Simulation summary

* Ruddlesden-Popper Ba2SnO4, O_i: r²SCAN binding energy for single-O insertion -0.72 eV, lattice volume expansion due to a single oxygen interstitial 10.2 Å3
* Ruddlesden-Popper Sr3Fe2O6 [I4/mmm], O_i: r²SCAN binding energy for single-O insertion 1.04 eV, lattice volume expansion due to a single oxygen interstitial 0.7 Å3, O-induced change in net cell magnetic moment (one atom added) 0.00 Bohr magnetons, magnitude of the volume change on inserting one O atom 0.7 Å3
* Ti5Mo3 [Pmm2], O_i: r²SCAN binding energy for single-O insertion 6.07 eV, lattice volume expansion due to a single oxygen interstitial 3.3 Å3, O-induced change in net cell magnetic moment (one atom added) 0.00 Bohr magnetons